Simulation summary

Task: estimate the r2SCAN+rVV10 result for wurtzite GaN with 12.5% Sr and 12.5% Zr on the cation sublattice (fully relaxed, single Ga36Sr6Zr6N48 SQS, single domain) (remark: this method missed its lab check).
Answer: piezo coefficient d33 6.4 pm/V, piezo coefficient d31 -3.1 pm/V, piezo coefficient d15 -4.9 pm/V and d33,f with in-plane substrate clamping, along c 3.85 pm/V

Q: What does r2SCAN+rVV10 give for Y-doped wurtzite AlN with Y on 8.33% of cation sites, confined to alternate (0001) planes (variable-cell relaxation to zero stress, Al44Y4N48 supercell, single-domain state) (remark: this method missed its lab check)?
A: The piezo coefficient d33 is 6.5 pm/V, the piezo coefficient d31 is -2.7 pm/V, the piezo coefficient d15 is -3.5 pm/V and the d33,f with in-plane substrate clamping, along c is 4.67 pm/V.

Q: What does r2SCAN give for polar orthorhombic (Pca21) Hf0.5Zr0.5O2 with In on 12.5% of the cation sites and Ta on 12.5% of the cation sites (at zero stress, single quasirandom Hf12Zr12In4Ta4O64 supercell without domain walls, tensor axes: 1 long axis, 3 along P (P = 0 in fluorite)) (remark: not checked against measurements)?
A: The piezo coefficient d33 is -2.2 pm/V, the piezo coefficient d31 is -8.5 pm/V, the piezo coefficient d32 is -1.4 pm/V, the piezo coefficient d15 is -5.7 pm/V, the piezo coefficient d24 is 6.9 pm/V and the d33,f with in-plane substrate clamping, along c is -4.47 pm/V.

Task: estimate the HSE06 result for wurtzite AlN with Zn on 25% of the cation sites and W on 8.33% of the cation sites (stress-free, one quasi-random Al32Zn12W4N48 cell, single domain) (remark: the same calculation in r2SCAN+rVV10 missed its lab check).
Answer: piezo coefficient d33 5.7 pm/V, piezo coefficient d31 -2.2 pm/V, piezo coefficient d15 -2.6 pm/V and d33,f with in-plane substrate clamping, along c 4.22 pm/V

Task: estimate the r2SCAN+rVV10 result for wurtzite GaN with 8.33% Mg and 8.33% Hf on the cation sublattice (fully relaxed, single Ga40Mg4Hf4N48 SQS, single domain) (remark: this method missed its lab check).
Answer: piezo coefficient d33 5.4 pm/V, piezo coefficient d31 -2.3 pm/V, piezo coefficient d15 -3.5 pm/V and d33,f with in-plane substrate clamping, along c 3.85 pm/V

Task: estimate the r2SCAN result for Mg-substituted wurtzite ZnO (4.17% cation-site substitution) (fully relaxed, single Zn46Mg2O48 SQS, single domain) (remark: the same calculation in r2SCAN+rVV10 missed its lab check).
Answer: piezo coefficient d33 11.8 pm/V, piezo coefficient d31 -5.8 pm/V, piezo coefficient d15 -12.8 pm/V and d33,f with in-plane substrate clamping, along c 5.83 pm/V

Task: estimate the LDA result for Hf0.5Zr0.5O2:Al (Pca2₁, 18.8% cation-site substitution, 4.69% of O sites vacant for charge balance) (at zero stress, single quasirandom Hf13Zr13Al6O61 supercell without domain walls, tensor axes: 1 long axis, 3 along P (P = 0 in fluorite)) (remark: not checked against measurements).
Answer: piezo coefficient d33 -4.9 pm/V, piezo coefficient d31 0.8 pm/V, piezo coefficient d32 -1.2 pm/V, piezo coefficient d15 0.3 pm/V, piezo coefficient d24 6.6 pm/V and d33,f with in-plane substrate clamping, along c -5.08 pm/V

Q: What does HSE06 give for wurtzite AlN with Cr on 41.7% of the cation sites (stress-free, one quasi-random Al28Cr20N48 cell, single domain) (remark: the same calculation in r2SCAN+rVV10 missed its lab check; an electronic state is unsure)?
A: The piezo coefficient d33 is 163.6 pm/V, the piezo coefficient d31 is -49.8 pm/V, the piezo coefficient d15 is 0.0 pm/V and the d33,f with in-plane substrate clamping, along c is 32.79 pm/V.

Q: What does r2SCAN+rVV10 give for wurtzite GaN with 12.5% Sr and 12.5% Ge on the cation sublattice (fully relaxed, single Ga36Sr6Ge6N48 SQS, single domain) (remark: this method missed its lab check)?
A: The piezo coefficient d33 is 3.5 pm/V, the piezo coefficient d31 is -1.7 pm/V, the piezo coefficient d15 is -4.5 pm/V and the d33,f with in-plane substrate clamping, along c is 2.42 pm/V.

Task: estimate the HSE06 result for wurtzite-phase ZnO in which sulfur occupies 2.08% of the anion positions (variable-cell relaxation to zero stress, Zn48O47S supercell, single-domain state) (remark: the same calculation in r2SCAN+rVV10 missed its lab check).
Answer: piezo coefficient d33 9.8 pm/V, piezo coefficient d31 -4.7 pm/V, piezo coefficient d15 -10.1 pm/V and d33,f with in-plane substrate clamping, along c 5.27 pm/V

Q: What does HSE06 give for Nd-substituted wurtzite AlN (33.3% cation-site substitution) (fully relaxed, single Al32Nd16N48 SQS, single domain) (remark: the same calculation in r2SCAN+rVV10 missed its lab check)?
A: The piezo coefficient d33 is 12.5 pm/V, the piezo coefficient d31 is -6.6 pm/V, the piezo coefficient d15 is -10.8 pm/V and the d33,f with in-plane substrate clamping, along c is 6.41 pm/V.

Task: estimate the PBEsol result for wurtzite ZnO:Ti with 4.17% cation-site substitution and 4.17% of cation sites vacant for charge compensation (fully relaxed, single Zn44Ti2O48 SQS, single domain) (remark: the same calculation in r2SCAN+rVV10 missed its lab check).
Answer: piezo coefficient d33 13.7 pm/V, piezo coefficient d31 -6.7 pm/V, piezo coefficient d15 -13.1 pm/V and d33,f with in-plane substrate clamping, along c 6.94 pm/V

Task: estimate the r2SCAN+rVV10 result for Hf0.5Zr0.5O2:Ba (Pca2₁, 9.38% cation-site substitution, 4.69% of O sites vacant for charge balance) (at zero stress, single quasirandom Zr15Hf14Ba3O61 supercell without domain walls, tensor axes: 1 long axis, 3 along P (P = 0 in fluorite)) (remark: not checked against measurements; a more distorted form of the stress-free polar phase is lower).
Answer: piezo coefficient d33 -5.5 pm/V, piezo coefficient d31 5.4 pm/V, piezo coefficient d32 -9.9 pm/V, piezo coefficient d15 -2.1 pm/V, piezo coefficient d24 3.7 pm/V and d33,f with in-plane substrate clamping, along c -6.45 pm/V

Q: What does PBEsol give for polar orthorhombic (Pca21) HfO2 with Co on 3.12% of the cation sites and compensating vacancies on 1.56% of the O sites (stress-free, one quasi-random Hf31CoO63 cell, single domain, axis 1 the long one and 3 along the polarization as counted from fluorite) (remark: not checked against measurements)?
A: The piezo coefficient d33 is -1.8 pm/V, the piezo coefficient d31 is -2.8 pm/V, the piezo coefficient d32 is -2.3 pm/V, the piezo coefficient d15 is -2.9 pm/V, the piezo coefficient d24 is 7.5 pm/V and the d33,f with in-plane substrate clamping, along c is -3.39 pm/V.

Q: What does PBEsol give for wurtzite GaN with 8.33% Zn and 4.17% Ta on the cation sublattice (fully relaxed, single Ga42Zn4Ta2N48 SQS, single domain) (remark: the same calculation in r2SCAN+rVV10 missed its lab check)?
A: The piezo coefficient d33 is 3.3 pm/V, the piezo coefficient d31 is -1.6 pm/V, the piezo coefficient d15 is -3.2 pm/V and the d33,f with in-plane substrate clamping, along c is 2.35 pm/V.

Task: estimate the r2SCAN+rVV10 result for Mg/O co-substituted wurtzite GaN (2.08% of cation sites Mg, 2.08% of anion sites O) (fully relaxed, single Ga47MgN47O SQS, single domain) (remark: this method missed its lab check).
Answer: piezo coefficient d33 2.8 pm/V, piezo coefficient d31 -1.5 pm/V, piezo coefficient d15 -3.3 pm/V and d33,f with in-plane substrate clamping, along c 2.07 pm/V

Task: estimate the r2SCAN result for orthorhombic Pca2_1 Hf0.5Zr0.5O2 with Al and Ge on 6.25% and 3.12% of the cation sites and compensating V_O on 1.56% of the O sites (at zero stress, single quasirandom Zr15Hf14Al2GeO63 supercell without domain walls, tensor axes: 1 long axis, 3 along P (P = 0 in fluorite)) (remark: not checked against measurements; uncertain, as one strain is very soft).
Answer: piezo coefficient d33 -1.7 pm/V, piezo coefficient d31 -7.1 pm/V, piezo coefficient d32 -2.1 pm/V, piezo coefficient d15 -7.9 pm/V and piezo coefficient d24 12.6 pm/V

Q: What does r2SCAN+rVV10 give for Dy-substituted wurtzite AlN (8.33% cation-site substitution) (fully relaxed, single Al44Dy4N48 SQS, single domain) (remark: this method missed its lab check)?
A: The piezo coefficient d33 is 7.0 pm/V, the piezo coefficient d31 is -2.9 pm/V, the piezo coefficient d15 is -3.1 pm/V and the d33,f with in-plane substrate clamping, along c is 4.99 pm/V.

Task: estimate the PBEsol result for wurtzite AlN with 12.5% Li and 12.5% P on the cation sublattice (fully relaxed, single Al36Li6P6N48 SQS, single domain) (remark: the same calculation in r2SCAN+rVV10 missed its lab check).
Answer: piezo coefficient d33 10.6 pm/V, piezo coefficient d31 -4.2 pm/V, piezo coefficient d15 -4.3 pm/V and d33,f with in-plane substrate clamping, along c 7.12 pm/V

Task: estimate the r2SCAN result for wurtzite GaN with Zn on 12.5% of the cation sites and W on 4.17% of the cation sites (stress-free, one quasi-random Ga40Zn6W2N48 cell, single domain) (remark: the same calculation in r2SCAN+rVV10 missed its lab check).
Answer: piezo coefficient d33 2.8 pm/V, piezo coefficient d31 -1.4 pm/V, piezo coefficient d15 -2.6 pm/V and d33,f with in-plane substrate clamping, along c 2.05 pm/V

Task: estimate the r2SCAN result for Be-substituted wurtzite AlN, 18.8% on cation sites, with 6.25% of N sites vacant to compensate (fully relaxed, single Al39Be9N45 SQS, single domain) (remark: the same calculation in r2SCAN+rVV10 missed its lab check).
Answer: piezo coefficient d33 5.5 pm/V, piezo coefficient d31 -2.2 pm/V, piezo coefficient d15 -2.1 pm/V and d33,f with in-plane substrate clamping, along c 4.12 pm/V

Q: What does PBEsol give for polar orthorhombic (Pca21) Hf0.5Zr0.5O2 with Y on 3.12% of the cation sites and Ta on 3.12% of the cation sites (at zero stress, single quasirandom Hf15Zr15YTaO64 supercell without domain walls, tensor axes: 1 long axis, 3 along P (P = 0 in fluorite)) (remark: not checked against measurements)?
A: The piezo coefficient d33 is -2.3 pm/V, the piezo coefficient d31 is -2.8 pm/V, the piezo coefficient d32 is -2.3 pm/V, the piezo coefficient d15 is -2.9 pm/V, the piezo coefficient d24 is 8.6 pm/V and the d33,f with in-plane substrate clamping, along c is -3.95 pm/V.

Task: estimate the HSE06 result for orthorhombic Pca2_1 Hf0.5Zr0.5O2:Mg (3.12% of cation sites) with compensating vacancies on 1.56% and additional uncompensated vacancies on 3.12% of the O sites (at zero stress, single quasirandom Zr16Hf15MgO61 supercell without domain walls, tensor axes: 1 long axis, 3 along P (P = 0 in fluorite)) (remark: not checked against measurements).
Answer: piezo coefficient d33 -1.7 pm/V, piezo coefficient d31 -1.8 pm/V, piezo coefficient d32 -1.6 pm/V, piezo coefficient d15 0.0 pm/V, piezo coefficient d24 11.5 pm/V and d33,f with in-plane substrate clamping, along c -2.64 pm/V

Q: What does r2SCAN+rVV10 give for wurtzite AlN with Ca on 25% of the cation sites and Ge on 25% of the cation sites (stress-free, one quasi-random Al24Ca12Ge12N48 cell, single domain) (remark: this method missed its lab check)?
A: The piezo coefficient d33 is 8.4 pm/V, the piezo coefficient d31 is -3.7 pm/V, the piezo coefficient d15 is -3.7 pm/V and the d33,f with in-plane substrate clamping, along c is 5.39 pm/V.

Task: estimate the HSE06 result for Ga-substituted wurtzite AlN (66.7% cation-site substitution) (fully relaxed, single Ga32Al16N48 SQS, single domain) (remark: the same calculation in r2SCAN+rVV10 missed its lab check).
Answer: piezo coefficient d33 3.2 pm/V, piezo coefficient d31 -1.5 pm/V, piezo coefficient d15 -3.0 pm/V and d33,f with in-plane substrate clamping, along c 2.41 pm/V

Q: What does HSE06 give for wurtzite AlN with 12.5% Zn and 12.5% Si on the cation sublattice (fully relaxed, single Al36Zn6Si6N48 SQS, single domain) (remark: the same calculation in r2SCAN+rVV10 missed its lab check)?
A: The piezo coefficient d33 is 4.5 pm/V, the piezo coefficient d31 is -2.0 pm/V, the piezo coefficient d15 is -2.9 pm/V and the d33,f with in-plane substrate clamping, along c is 3.41 pm/V.

Q: What does PBEsol give for wurtzite ZnO with Y on 8.33% of the cation sites and compensating vacancies on 4.17% of the cation sites (stress-free, one quasi-random Zn42Y4O48 cell, single domain) (remark: the same calculation in r2SCAN+rVV10 missed its lab check; uncertain, as one strain is very soft; functionals disagree widely)?
A: The piezo coefficient d33 is 13.5 pm/V.

Task: estimate the LDA result for polar orthorhombic (Pca21) HfO2 with La on 12.5% of the cation sites and W on 6.25% of the cation sites (stress-free, one quasi-random Hf26La4W2O64 cell, single domain, axis 1 the long one and 3 along the polarization as counted from fluorite) (remark: not checked against measurements).
Answer: piezo coefficient d33 -4.1 pm/V, piezo coefficient d31 -3.3 pm/V, piezo coefficient d32 -0.4 pm/V, piezo coefficient d15 -1.3 pm/V, piezo coefficient d24 9.3 pm/V and d33,f with in-plane substrate clamping, along c -5.35 pm/V

Task: estimate the r2SCAN+rVV10 result for wurtzite Al0.75Sc0.25N with 4.17% Mg and 4.17% Zr on the cation sublattice (fully relaxed, single Al32Sc12Zr2Mg2N48 SQS, single domain) (remark: this method missed its lab check).
Answer: piezo coefficient d33 18.9 pm/V, piezo coefficient d31 -7.0 pm/V, piezo coefficient d15 -2.9 pm/V and d33,f with in-plane substrate clamping, along c 10.76 pm/V

Q: What does LDA give for anion-doped polar o-Hf0.5Zr0.5O2 with 3.12% of the anion sites occupied by N and 1.56% of the O sites vacant as charge compensation (at zero stress, single quasirandom Hf16Zr16O61N2 supercell without domain walls, tensor axes: 1 long axis, 3 along P (P = 0 in fluorite)) (remark: not checked against measurements)?
A: The piezo coefficient d33 is -2.1 pm/V, the piezo coefficient d31 is -0.7 pm/V, the piezo coefficient d32 is -2.3 pm/V, the piezo coefficient d15 is -1.2 pm/V, the piezo coefficient d24 is 8.4 pm/V and the d33,f with in-plane substrate clamping, along c is -3.13 pm/V.

Q: What does LDA give for Ga-substituted wurtzite Al0.75Sc0.25N (33.3% cation-site substitution) (fully relaxed, single Al20Ga16Sc12N48 SQS, single domain) (remark: the same calculation in r2SCAN+rVV10 missed its lab check)?
A: The piezo coefficient d33 is 12.8 pm/V, the piezo coefficient d31 is -5.0 pm/V, the piezo coefficient d15 is -3.4 pm/V and the d33,f with in-plane substrate clamping, along c is 7.70 pm/V.

Q: What does r2SCAN+rVV10 give for ZrO2:B (Pca2₁, 12.5% cation-site substitution, 3.12% of O sites vacant for charge balance) (at zero stress, single quasirandom Zr28B4O62 supercell without domain walls, tensor axes: 1 long axis, 3 along P (P = 0 in fluorite)) (remark: not checked against measurements; the polar phase is strongly distorted)?
A: The piezo coefficient d33 is -1.4 pm/V, the piezo coefficient d31 is -2.1 pm/V, the piezo coefficient d32 is -1.0 pm/V, the piezo coefficient d15 is -2.5 pm/V, the piezo coefficient d24 is 7.4 pm/V and the d33,f with in-plane substrate clamping, along c is -2.34 pm/V.